Computed values

hydrogenated amorphous silicon carbonitride (a-SiCN:H, 39 at.% H, Si36N22C28H54 cell), reaction Si-C + H2O → Si-OH + H-C of one molecule with one Si-C bond, at one 1.89 Å bond picked for a low product, with the attacked Si bonded to 1 H, 1 N and 2 C, and the leaving C to 1 H and 3 Si at angles of 90°, 110° and 146° to the bond, with the molecule beside it, before it reacts by r²SCAN+rVV10 (remark: the glass is a bond-switching model) -> partial charge of the attacked silicon from Bader analysis 2.83 e, partial charge (Bader) on the leaving C -2.10 e, partial charge (Bader) on the molecule's O -1.23 e, transferred-H Bader charge 0.61 e
a-SiC:H (42 at.% H, Si40C44H60), reaction Si-H + HF → Si-F + H2 of one molecule with one Si-H bond, at one 1.51 Å bond picked as typical, with the attacked Si bonded to 1 H and 3 C, and the leaving H to 1 Si, with the molecule beside it, before it reacts by r²SCAN+rVV10 (remark: the glass is a bond-switching model) -> partial charge of the attacked silicon from Bader analysis 2.76 e, partial charge (Bader) on the leaving H -0.67 e, partial charge (Bader) on the molecule's F -0.78 e, transferred-H Bader charge 0.71 e
porous OSG low-k dielectric (SiCOH) with Si:CH3 = 3:2 (represented by Si27C18O45H54), reaction Si-O + NH3 → Si-NH2 + H-O of one molecule with one Si-O bond, at one 1.62 Å bond picked as typical, with the attacked Si bonded to 3 O and 1 C, and the leaving O to 2 Si at an angle of 141° to the bond, with the molecule beside it, before it reacts by r²SCAN+rVV10 (remark: the glass is a bond-switching model) -> partial charge of the attacked silicon from Bader analysis 3.15 e, partial charge (Bader) on the leaving O -1.64 e, partial charge (Bader) on the molecule's N -1.18 e, transferred-H Bader charge 0.40 e
SiO2 glass, reaction Si-O + H2 → Si-H + H-O of one molecule with one Si-O bond, at one 1.62 Å bond picked for a low transition state, with the attacked Si bonded to 4 O, and the leaving O to 2 Si at an angle of 132° to the bond, before the molecule comes by r²SCAN+rVV10 (remark: a learned potential made the glass) -> partial charge of the attacked silicon from Bader analysis 3.27 e, partial charge (Bader) on the leaving O -1.63 e
SiBCN (amorphous, 8 at% H, model formula Si28B24N54C8H10), reaction Si-N + HF → Si-F + H-N of one molecule with one Si-N bond, at one 1.8 Å bond picked for a low transition state, with the attacked Si bonded to 3 N and 1 C, and the leaving N to 3 Si at angles of 100° and 107° to the bond, before the molecule comes by r²SCAN+rVV10 (remark: the glass is a bond-switching model) -> partial charge of the attacked silicon from Bader analysis 2.99 e, partial charge (Bader) on the leaving N -2.25 e
amorphous SiOC (9 at.% C, no H, modeled as Si42C10O64), reaction Si-O + NH3 → Si-NH2 + H-O of one molecule with one Si-O bond, at one 1.67 Å bond picked for a low transition state, with the attacked Si bonded to 4 O, and the leaving O to 2 Si at an angle of 158° to the bond, in the product by r²SCAN+rVV10 (remark: the glass is a bond-switching model) -> partial charge of the attacked silicon from Bader analysis 3.23 e, partial charge (Bader) on the leaving O -1.52 e, partial charge (Bader) on the molecule's N -1.59 e, transferred-H Bader charge 0.65 e
SiN:H (amorphous, H content 20 at.%, model Si44N62H26), reaction Si-H + CH3OH → Si-OCH3 + H2 of one molecule with one Si-H bond, at one 1.47 Å bond picked for a low transition state, with the attacked Si bonded to 1 H and 3 N, and the leaving H to 1 Si, before the molecule comes by r²SCAN+rVV10 (remark: the glass is a bond-switching model) -> partial charge of the attacked silicon from Bader analysis 2.96 e, partial charge (Bader) on the leaving H -0.66 e
Si2N2O glass, reaction Si-O + H2O → Si-OH + H-O of one molecule with one Si-O bond, at one 1.63 Å bond picked for a low transition state, with the attacked Si bonded to 3 O and 1 N, and the leaving O to 2 Si at an angle of 122° to the bond, with the molecule beside it, before it reacts by r²SCAN+rVV10 (remark: a learned potential made the glass) -> partial charge of the attacked silicon from Bader analysis 3.22 e, partial charge (Bader) on the leaving O -1.62 e, partial charge (Bader) on the molecule's O -1.36 e, transferred-H Bader charge 0.67 e